- As$_2$Se$_3$ (space group C2/m): r²SCAN+rVV10 (remark: doubtful: it includes the strain energy of another functional's geometry) E$_f$ -0.12 eV atom⁻¹ [experiment: As2Se3 (phase not stated): formation enthalpy = -24.5 kcal/mol, or -0.212 eV/atom (298 K)]
- GeO$_2$(100) surface (space group Pnma), 7.2 Å film: LDA computed direct band gap 2.427 eV [experiment: bulk GeO2 (rutile, P42/mnm): optical gap = 5.35 eV (direct-allowed transition)]